Calculations on ordered TiAuIn1.5Ga0.5 in No. 69 with DFT-r2SCAN yield a density of states within about 0.4 eV of the Fermi level of 0.510 states/eV per atom, a highest zone-centre vibration of the computed cell of 249.1 cm⁻¹ and an energy of mixing from TiAuIn2 and TiAuGa2 in the P4/mmm structure of 26.18 meV/atom.

With DFT-HSE06, we obtain for ordered WNbS0.5Se3.5 in No. 156 a density of states within about 0.4 eV of the Fermi level of 0.334 states/eV per atom.

With DFT-r2SCAN, we obtain for NbW3Ni2Al6 in No. 160 a density of states within about 0.4 eV of the Fermi level of 0.323 states/eV per atom, a highest zone-centre vibration of the computed cell of 591.6 cm⁻¹ and an energy of mixing from W2NiAl3 and Nb2NiAl3 in the R-3m structure of -13.73 meV/atom.

With HSEsol, we obtain for TiV2Mn in No. 71 a density of states within about 0.4 eV of the Fermi level of 0.644 states/eV per atom.

With LAK, we obtain for Sc6TeSe12 in R-3 a density of states within about 0.4 eV of the Fermi level of 0.134 states/eV per atom.

Calculations on Zr2VC3 in No. 123 with DFT-r2SCAN yield a density of states within about 0.4 eV of the Fermi level of 0.371 states/eV per atom.

With DFT-HSE06, we obtain for Ba2Cl5 in No. 72 a density of states within about 0.4 eV of the Fermi level of 0.183 states/eV per atom.

With DFT-HSE06, we obtain for Nb2Sn in No. 69 a density of states within about 0.4 eV of the Fermi level of 0.347 states/eV per atom.

With DFT-HSE06, we obtain for Cu2Au3Sn in No. 12 (remark: doubtful: it relaxed to a cell whose proportions differ from the given one's by over 8%) a density of states within about 0.4 eV of the Fermi level of 0.244 states/eV per atom and a highest zone-centre vibration of the computed cell of 152.3 cm⁻¹.

With r2SCAN+D3(BJ)-ATM, we obtain for ordered Ta0.5Nb0.5WB in No. 6 a density of states within about 0.4 eV of the Fermi level of 0.352 states/eV per atom.

With DFT-r2SCAN, we obtain for PdTe in No. 63 a density of states within about 0.4 eV of the Fermi level of 0.507 states/eV per atom.

Calculations on Cd2InBi in No. 123 with r2SCAN+D3(BJ)-ATM yield a density of states within about 0.4 eV of the Fermi level of 0.435 states/eV per atom.

With r2SCAN+SOC, we obtain for ordered Sc2Hf0.5Ti0.5Ir3 in No. 12 (+1% biaxial strain in the (100) plane, other dimensions held) a density of states within about 0.4 eV of the Fermi level of 0.445 states/eV per atom.

Calculations on HfTa2W3C6 in No. 123 with DFT-HSE06 yield a density of states within about 0.4 eV of the Fermi level of 0.309 states/eV per atom.

Calculations on Sc2Co in I4/mcm with r2SCAN+SOC yield a density of states within about 0.4 eV of the Fermi level of 1.064 states/eV per atom.

With N12, we obtain for CaCuZn2Sn in Fmm2 (remark: doubtful: it relaxed to a cell whose proportions differ from the given one's by over 8%) a density of states within about 0.4 eV of the Fermi level of 0.403 states/eV per atom.

With DFT-PBEsol, we obtain for TaWO4 in P-421m a density of states within about 0.4 eV of the Fermi level of 0.381 states/eV per atom, a shear modulus (Hill average) of 122.1 GPa, a Young's modulus (Hill average) of 319.7 GPa, an elastic constant C11 of 399.0 GPa, an elastic constant C12 of 298.1 GPa and an elastic constant C13 of 187.3 GPa.

With DFT-HSE06, we obtain for L10 MnNi in P4/mmm (remark: doubtful: it relaxed to a cell whose proportions differ from the given one's by over 8%) a density of states within about 0.4 eV of the Fermi level of 0.258 states/eV per atom, a highest zone-centre vibration of the computed cell of 246.6 cm⁻¹ and a largest spin moment on one atom of 4.287 μB.

Calculations on In4NAs3 in No. 25 with DFT-PBEsol yield a density of states within about 0.4 eV of the Fermi level of 0.075 states/eV per atom.

Calculations on LaAl in No. 11 with DFT-PBEsol yield a density of states within about 0.4 eV of the Fermi level of 1.241 states/eV per atom and a highest zone-centre vibration of the computed cell of 333.0 cm⁻¹.

Calculations on Y2Hf2RuIr3 in No. 107 with DFT-r2SCAN yield a density of states within about 0.4 eV of the Fermi level of 0.429 states/eV per atom, a highest zone-centre vibration of the computed cell of 208.8 cm⁻¹ and an energy of mixing from YHfIr2 and YHfRu2 in the P4/mmm structure of -22.39 meV/atom.

With AM05, we obtain for ZrPd4Pt4 in Cm a density of states within about 0.4 eV of the Fermi level of 0.901 states/eV per atom.

Calculations on La2Ni2O3N in No. 69 with DFT-HSE06 yield a density of states within about 0.4 eV of the Fermi level of 0.128 states/eV per atom, a spin polarisation near the Fermi level of 38.85 % and a largest spin moment on one atom of 0.648 μB.

Calculations on LiAgO in No. 65 with r2SCAN-L yield a density of states within about 0.4 eV of the Fermi level of 0.102 states/eV per atom.

Calculations on Pt3STeSe4 in No. 1 with HSE06+D3(BJ) (remark: doubtful: it relaxed to a cell whose proportions differ from the given one's by over 8%) yield a density of states within about 0.4 eV of the Fermi level of 0.185 states/eV per atom and an energy of mixing from Pt3SSe5 and Pt3STe5 in the R3 structure of 7.801 meV/atom.

Calculations on CaIn3Pd4 in No. 229 with DFT (LDA) yield a density of states within about 0.4 eV of the Fermi level of 0.411 states/eV per atom and a highest zone-centre vibration of the computed cell of 247.6 cm⁻¹.

Calculations on HfNiGe in Pnma with DFT-PBEsol yield a density of states within about 0.4 eV of the Fermi level of 0.396 states/eV per atom.

Calculations on HfPt6Si4 in No. 187 with DFT-r2SCAN yield a density of states within about 0.4 eV of the Fermi level of 0.279 states/eV per atom.

With rVV10, we obtain for Ge3In2S6 in R3m (on the lattice of Ge3Bi2S6) a density of states within about 0.4 eV of the Fermi level of 0.217 states/eV per atom.

Calculations on Si3C in No. 156 with DFT-PBEsol yield a density of states within about 0.4 eV of the Fermi level of 0.226 states/eV per atom.

With DFT-PBEsol, we obtain for Ta3Co2Rh3 in Cmmm a density of states within about 0.4 eV of the Fermi level of 0.851 states/eV per atom, a shear modulus (Hill average) of 91.94 GPa, a Young's modulus (Hill average) of 246.2 GPa, a highest zone-centre vibration of the computed cell of 218.7 cm⁻¹, an energy of mixing from Ta3Rh5 and Ta3Co5 in the Cmmm structure of 45.28 meV/atom and a Poisson's ratio (Hill average) of 0.339.

With rVV10, we obtain for ordered SnSe0.25Te1.75 in No. 8 (remark: doubtful: it relaxed to a cell whose proportions differ from the given one's by over 8%) a density of states within about 0.4 eV of the Fermi level of 0.359 states/eV per atom.